{"compound": "SnMnGeO6", "space_group": "P4_2nm", "method": "r2SCAN+U", "rms displacement at 298 K (O, c) [Å]": 0.059, "rms displacement at 298 K (O, perpendicular to c) [Å]": 0.072}
{"compound": "Cu2MgSnSe4 (copper magnesium tin selenide)", "space_group": "P-42m", "method": "r²SCAN", "rms displacement at 298 K (Se, c) [Å]": 0.105, "rms displacement at 298 K (Se, perpendicular to c) [Å]": 0.109}
{"compound": "GaBa2GeN", "space_group": "P2_1/m", "method": "r2SCAN+rVV10", "rms displacement at 298 K (Ge, a) [Å]": 0.099, "rms displacement at 298 K (Ge, b) [Å]": 0.088, "rms displacement at 298 K (Ge, c) [Å]": 0.126, "rms displacement at 298 K (N, a) [Å]": 0.097, "rms displacement at 298 K (N, b) [Å]": 0.115, "rms displacement at 298 K (N, c) [Å]": 0.128}
{"compound": "PdMnAgO4", "space_group": "Imma", "method": "r2SCAN+U", "rms displacement at 298 K (Pd, a) [Å]": 0.077, "rms displacement at 298 K (Pd, b) [Å]": 0.061, "rms displacement at 298 K (Pd, c) [Å]": 0.068, "rms displacement at 298 K (O, a) [Å]": 0.090, "rms displacement at 298 K (O, b) [Å]": 0.081, "rms displacement at 298 K (O, c) [Å]": 0.088}
{"compound": "ZnY2O4", "space_group": "C2/m", "method": "r²SCAN", "rms displacement at 298 K (Y, a) [Å]": 0.069, "rms displacement at 298 K (Y, b) [Å]": 0.064, "rms displacement at 298 K (Y, c) [Å]": 0.067, "rms displacement at 298 K (Zn, a) [Å]": 0.080, "rms displacement at 298 K (Zn, b) [Å]": 0.144, "rms displacement at 298 K (Zn, c) [Å]": 0.080}
{"compound": "Al2CaSrSi2N6", "space_group": "P1", "method": "r²SCAN", "rms displacement at 298 K (Al, a) [Å]": 0.057, "rms displacement at 298 K (Al, b) [Å]": 0.059, "rms displacement at 298 K (Al, c) [Å]": 0.057, "rms displacement at 298 K (Si, a) [Å]": 0.052, "rms displacement at 298 K (Si, b) [Å]": 0.053, "rms displacement at 298 K (Si, c) [Å]": 0.055}
{"compound": "Mg7SiN6", "space_group": "Ibam", "method": "r²SCAN", "rms displacement at 298 K (Mg, a) [Å]": 0.069, "rms displacement at 298 K (Mg, b) [Å]": 0.074, "rms displacement at 298 K (Mg, c) [Å]": 0.086, "rms displacement at 298 K (Si, a) [Å]": 0.054, "rms displacement at 298 K (Si, b) [Å]": 0.053, "rms displacement at 298 K (Si, c) [Å]": 0.057}
{"compound": "GaCd2AgTe4", "space_group": "I-42m", "method": "r2SCAN+rVV10", "rms displacement at 298 K (Te, c) [Å]": 0.132, "rms displacement at 298 K (Te, perpendicular to c) [Å]": 0.128}
{"compound": "Tl4SiS4", "space_group": "Cc", "method": "r2SCAN+rVV10", "rms displacement at 298 K (Tl, a) [Å]": 0.192, "rms displacement at 298 K (Tl, b) [Å]": 0.180, "rms displacement at 298 K (Tl, c) [Å]": 0.200, "rms displacement at 298 K (Si, a) [Å]": 0.140, "rms displacement at 298 K (Si, b) [Å]": 0.145, "rms displacement at 298 K (Si, c) [Å]": 0.131}
{"compound": "WTi", "space_group": "Amm2", "method": "r²SCAN", "rms displacement at 298 K (Ti, a) [Å]": 0.072, "rms displacement at 298 K (Ti, b) [Å]": 0.071, "rms displacement at 298 K (Ti, c) [Å]": 0.073, "rms displacement at 298 K (W, a) [Å]": 0.059, "rms displacement at 298 K (W, b) [Å]": 0.059, "rms displacement at 298 K (W, c) [Å]": 0.061}
{"compound": "Mn3Sb4N4H10O2S8", "space_group": "P-1", "method": "r2SCAN+rVV10", "rms displacement at 298 K (O, a) [Å]": 0.119, "rms displacement at 298 K (O, b) [Å]": 0.103, "rms displacement at 298 K (O, c) [Å]": 0.121, "rms displacement at 298 K (N, a) [Å]": 0.131, "rms displacement at 298 K (N, b) [Å]": 0.114, "rms displacement at 298 K (N, c) [Å]": 0.136}
{"compound": "ZnMgSrF6", "space_group": "P-31c", "method": "r²SCAN", "rms displacement at 298 K (F, c) [Å]": 0.130, "rms displacement at 298 K (F, perpendicular to c) [Å]": 0.120}
{"compound": "Sn2Co2BaO7", "space_group": "C2/m", "method": "r2SCAN+U", "rms displacement at 298 K (Ba, a) [Å]": 0.075, "rms displacement at 298 K (Ba, b) [Å]": 0.075, "rms displacement at 298 K (Ba, c) [Å]": 0.092, "rms displacement at 298 K (Co, a) [Å]": 0.066, "rms displacement at 298 K (Co, b) [Å]": 0.063, "rms displacement at 298 K (Co, c) [Å]": 0.078}
{"compound": "AlFe2B2", "space_group": "Cmmm", "method": "r²SCAN", "rms displacement at 298 K (Fe, a) [Å]": 0.054, "rms displacement at 298 K (Fe, b) [Å]": 0.053, "rms displacement at 298 K (Fe, c) [Å]": 0.052, "rms displacement at 298 K (Al, a) [Å]": 0.068, "rms displacement at 298 K (Al, b) [Å]": 0.054, "rms displacement at 298 K (Al, c) [Å]": 0.068}
{"compound": "B2SeS2", "space_group": "I4_1md", "method": "r²SCAN", "rms displacement at 298 K (B, c) [Å]": 0.076, "rms displacement at 298 K (B, perpendicular to c) [Å]": 0.075, "rms displacement at 298 K (Se, c) [Å]": 0.074, "rms displacement at 298 K (Se, perpendicular to c) [Å]": 0.091, "rms displacement at 298 K (S, c) [Å]": 0.070, "rms displacement at 298 K (S, perpendicular to c) [Å]": 0.069}
{"compound": "SrB2C2", "space_group": "I4/mcm", "method": "r²SCAN", "rms displacement at 298 K (Sr, c) [Å]": 0.073, "rms displacement at 298 K (Sr, perpendicular to c) [Å]": 0.071, "rms displacement at 298 K (B, c) [Å]": 0.077, "rms displacement at 298 K (B, perpendicular to c) [Å]": 0.058, "rms displacement at 298 K (C, c) [Å]": 0.093, "rms displacement at 298 K (C, perpendicular to c) [Å]": 0.056}